Within r2SCAN+U+rVV10, orthorhombic VPtF8 (Pmna) (temperature: 300) (remark: without scattering by spins) is found to have a largest eigenvalue of the κ_lat tensor (r2SCAN+U+vdW, T = 300 K) of 7.2 W/m·K and an average κ_L at 300 K without isotope scattering (r2SCAN+U, phonon BTE) of 4.63 W/m·K.